Calculated properties

Q: What does HISS give for Te on O's site in wurtzite ZnO (P63mc) (net spin 0 μB at charge +4 and 1 μB at charge +3, in a metastable form at charge +3) (remark: the same atoms are lower as another defect; a lower electronic state was found; one charge is never the lowest (negative U); an unsure charge correction; one vibration describes it poorly; such values missed their lab check)?
A: The Huang-Rhys parameter for charge state +4, from the relaxed geometry of charge state +3 is 52, the ħΩ (charge +4, +4/+3 configuration coordinate) is 40 meV, the Huang-Rhys parameter for charge state +3, from the relaxed geometry of charge state +4 is 50, the ħΩ (charge +3, +4/+3 configuration coordinate) is 26 meV and the photoluminescence linewidth at 0 K for recombination of a conduction-band electron with the defect in charge state +4 is 0.36 eV.

Q: What does HSE06 hybrid DFT give for an iron-for-lanthanum substitution (Fe_La) in hexagonal La2O3 (μ_tot(q = -1) = 4 μB, μ_tot(q = -2) = 3 μB) (remark: it has rearranged away from the named sites; one vibration describes it poorly; from an extrapolated curve; such values missed their lab check)?
A: The Huang-Rhys parameter for charge state -2, from the relaxed geometry of charge state -1 is 69.

Task: estimate the DD-r2SCAN result for nitrogen at an interstitial site (N_i) in monoclinic ZrO2 (net spin moment: 0 μB for charge +1, 1 μB for charge 0, metastable defect configuration for charge +1) (remark: a lower electronic state was found; one charge is never the lowest (negative U); one vibration describes it poorly; such values missed their lab check).
Answer: Huang-Rhys parameter for charge state +1, from the relaxed geometry of charge state 0 42, ħΩ (charge +1, +1/0 configuration coordinate) 48 meV and ħΩ (charge 0, +1/0 configuration coordinate) 36 meV

Q: What does r2SCAN meta-GGA give for hydrogen at an interstitial site next to a fluorine-for-oxygen substitution (H_i–F_O) in alpha-quartz SiO2 (net spin moment: 0 μB for charge +2, 1 μB for charge +1, metastable defect configuration for charge +1) (remark: one charge is never the lowest (negative U); the pair isn't bound at some charges; one vibration describes it poorly; such values missed their lab check)?
A: The Huang-Rhys parameter for charge state +2, from the relaxed geometry of charge state +1 is 78, the ħΩ (charge +2, +2/+1 configuration coordinate) is 32 meV and the ħΩ (charge +1, +2/+1 configuration coordinate) is 18 meV.